Calculated properties

At the r2SCAN-D4//PBE0-D3(BJ) level, the gas-phase reaction Zn(NEtMe)2 + NH3 → Zn(NH2)(NEtMe) + HNEtMe (remark: not checked against measurements) shows an enthalpy change of the reaction at 298 K of -0.3 kJ mol⁻¹.